DFT results

Task: estimate the r2SCAN result for substitutional V on the Ru site at the maximum of the generalized stacking fault energy (GSFE) curve for 1/3[1-100] slip on the (0001) plane in hexagonal elemental ruthenium [P6_3/mmc, hexagonal].
Answer: QTAIM charge of V in the site adjacent to the fault plane 1.15 e, nearest-neighbour distance of V at the site closest to the fault plane 2.616 angstrom, Bader charge on V in the bulk-like region far from the fault 1.17 e, nearest-neighbor distance of V far from the fault 2.624 angstrom and V_rel (far from the fault) -0.4 Å^3

Q: What does ωB97X-D3(BJ) give for the oxidative addition Ru(CO)3(g) + NH3(g) → RuH(NH2)(CO)3(g)?
A: The partial charge on the product's ruthenium atom (Hirshfeld scheme) is 0.25 e.

Task: estimate the optB88-vdW//rev-vdW-DF2 result for the reaction cyclo[C(CH3)(NCH3)N(CH3)Si]* → SiN(C(CH3)(NCH3))(CH3)* on Ir(111) (remark: the same calculation in rev-vdW-DF2 missed its lab check).
Answer: activation barrier relative to the adsorbed reactant 0.39 eV

Task: estimate the r2SCAN result for the C-O pair (C_Si–O_i) in β-trisilicon tetranitride (charge -2, C1 symmetry, local vibrational mode: the 2nd highest of 2 found about its light atoms) (remark: further local modes may be missing; may lie within the host's longitudinal optical band).
Answer: proportion of the vibrational mode's kinetic energy localised on the carbon of the defect 0.47, normalized kinetic energy distribution (KED) weight in the mode for a neighboring N atom 1.43 Å away from the defect's C 0.09, normalized kinetic energy distribution (KED) weight in the mode for a neighboring N atom 1.44 Å away from the defect's C 0.07 and inclination to the c axis of the motion of the carbon atom in the defect 63 °

Task: estimate the r²SCAN+rVV10 result for the reaction Si-CH3 + NH3 → Si-NH2 + CH4 of one molecule with one Si-CH3 bond in porous organosilicate glass (SiCOH) with two methyl groups to three Si (modelled as Si27C18O45H54) (at one 1.84 Å bond picked for a low transition state, with the attacked Si bonded to 3 O and 1 C, and the leaving C to 3 H and 1 Si at angles of 109°, 112° and 112° to the bond, in the product) (remark: the glass is a bond-switching model).
Answer: Bader atomic charge Q of the attacked silicon centre 3.23 e and Bader effective charge of the N atom originating from the molecule -1.64 e

Task: estimate the a collision-limit estimate on PBE0-D3(BJ) result for the gas-phase reaction Se(CF3)2 → Se(CF3) + CF3 (remark: not checked against measurements).
Answer: upper-bound log10 k(p→∞) at 200 °C, with k in s⁻¹ -8.3, upper-bound log10 k(p→∞) at 300 °C, with k in s⁻¹ -3.5 and upper-bound log10 k(p→∞) at 400 °C, with k in s⁻¹ -0.1

Task: estimate the r²SCAN+rVV10 result for wurtzite Al0.83Sc0.17N doped with 50% Ga on the cation sites (stress-free, one quasi-random Ga24Al16Sc8N48 cell, uniform polarization reversal through the layered hexagonal structure) (remark: this method missed its lab check; real films switch at far lower fields).
Answer: Ec (intrinsic, max. path slope, forward) 30.0 MV/cm and backward-switching intrinsic Ec, from the steepest gradient of the energy–polarization path 30.0 MV/cm

Task: estimate the PBE0-D3(BJ) result for the gas-phase reaction HN(CH3)2 → CH3NH + CH3.
Answer: reaction enthalpy at 298 K 330.2 kJ/mol and reaction entropy at 298 K and 1 bar 168 J/(mol K)

Task: estimate the r²SCAN+rVV10 result for the band of the symmetric C-H stretch of CH3 bonded to Si (3 modes per cell) at the reacting site after the step O-H* + SiMe3(NMe2) → O-SiMe3* + HNMe2 on hydroxylated m-HfO2(-111) surface (OH coverage: 2.3 nm⁻² terminal, 2.3 nm⁻² bridging) (1.3 nm² cell) (remark: such values missed their lab check in r2SCAN+rVV10; the product may have lower forms).
Answer: harmonic vibrational frequency of the band's lowest mode 2986 cm^-1 and harmonic wave number of the uppermost mode in the band 3010 cm^-1

Task: estimate the r²SCAN+rVV10 result for the reaction C2H4(g) → C2H4* (addition to dangling bonds; one C atom bonds to each site) at neighbouring atoms of two dimers in one row (bare Ge and bare Ge) on 2×1-reconstructed clean Si(001) (2.36 nm² cell) (remark: not checked against measurements; a state with two lone dangling bonds may have a lower, spin-polarized form).
Answer: reaction energy from separated reactants to product -1.44 eV

Task: estimate the DD-RSH-CAM result for a substitutional N impurity at the Se site in α-diarsenic triselenide (on the 4e site with 2 As neighbours at a mean 2.41 Å).
Answer: nearest-neighbour distance dNN of N (neighbour: As), charge +1 1.88 angstrom, nitrogen displacement from the lattice site in the +1 charge state 1.15 angstrom, nearest-neighbour distance dNN of N (neighbour: As), charge -1 1.75 angstrom and nitrogen displacement from the lattice site in the -1 charge state 0.55 angstrom

Q: What does HSE06 ΔSCF on r²SCAN+rVV10 geometries give for a C atom (in C4H10AlO4; bonded to H, O and 2 C) of the adsorbed product of the step O-AlMe(OiPr)* + O3 → O-Al(OiPr)(CH2-OOOH)* (earlier: AlMe2(OiPr) monomer binds at O-H and loses Me as CH4) on α-cristobalite SiO2(101) slab with single (Q3) silanols at a coverage of 4.9 nm⁻² (coverage 0.61 per nm²) (remark: not checked against measurements; the product may have lower forms)?
A: The ΔBE(C 1s) vs. C bonded to H, O and 2 C in AlMe2(OiPr)(g) is 0.00 eV.